{"formula": "Cs2S", "sg": "Pnma", "case": "holes", "xc": "HSE06+SOC", "largest ratio of power factor to scattering time at 600 K [×10¹⁰ W/(m K² s)]": 20, "largest ratio of power factor to scattering time at 900 K [×10¹⁰ W/(m K² s)]": 21}
{"formula": "HgAu2Te2", "sg": "C2/m, #12", "xc": "r2SCAN+rVV10 shifted to the HSE06 gap", "direct absorption onset at α = 10 μm⁻¹ [eV]": 1.39}
{"formula": "I-42d ZnGeP2(100) on F-43m GaP(100), fit 2", "xc": "r2SCAN+rVV10", "remark": "not checked against measurements", "valence band lineup (ZnGeP2 measured from GaP) [eV]": 0.14}
{"formula": "CoPd9Zn2", "sg": "P4/mmm, #123", "xc": "r2SCAN+SOC", "MAE/V [MJ/m³]": 0.38, "MAE [meV per magnetic atom]": 0.41}
{"formula": "Ag3VSe2S2", "sg": "Cmm2", "case": "electrons", "xc": "HSE06+SOC", "remark": "The electrons are so heavy that they may hop rather than move in bands, which the calculation assumes", "Seebeck coefficient (1e+18 cm⁻³ doping, 900 K) [uV/K]": -849, "Seebeck coefficient (1e+19 cm⁻³ doping, 900 K) [uV/K]": -673, "Seebeck coefficient (1e+20 cm⁻³ doping, 900 K) [uV/K]": -474, "Seebeck coefficient (1e+21 cm⁻³ doping, 900 K) [uV/K]": -275}
{"formula": "A15 trichromium silicide", "xc": "r2SCAN+SOC", "MAE/V [MJ/m³]": 0.070, "MAE [meV per magnetic atom]": 0.0067}
{"formula": "ZrCrMn", "sg": "Imma, #74", "xc": "r2SCAN+SOC", "manganese orbital moment m_orb for S ∥ a [μB]": 0.005, "Zr orbital moment for magnetization along the b axis [μB]": -0.007, "Mn orbital moment for magnetization along the b axis [μB]": 0.003}
{"formula": "AgIr2F11", "sg": "I4/mcm, #140", "xc": "r2SCAN shifted to the HSE06 gap", "refractive index n (λ = 589 nm)": 0.73}
{"formula": "Cu3AuAl2", "sg": "C2/m", "xc": "r²SCAN", "EFG tensor eigenvalue Vzz for Au [×10²¹ V/m²]": -5.48, "quadrupole asymmetry parameter for gold": 0.37, "size of the Au NMR quadrupolar coupling CQ [MHz]": 72.5, "maximum gold nuclear quadrupole resonance (NQR) frequency [MHz]": 37.1}
{"formula": "Ca2N2S", "sg": "C2/c, #15", "xc": "r²SCAN", "rms vibrational amplitude of calcium along a single axis at T = 0 K [Å]": 0.053, "rms vibrational amplitude of nitrogen along a single axis at T = 0 K [Å]": 0.070, "rms vibrational amplitude of sulfur along a single axis at T = 0 K [Å]": 0.052}
{"formula": "MnSi/4H-SiC(000-1) stack", "xc": "r²SCAN", "energy per unit interface area [J m-2]": 2.27}
{"formula": "NiSb2 on Ga2AsSb(001)", "xc": "r2SCAN with HSE06 band edges", "remark": "this method failed its lab check", "n-type Schottky barrier [eV]": 0.32, "p-type Schottky barrier [eV]": 0.09}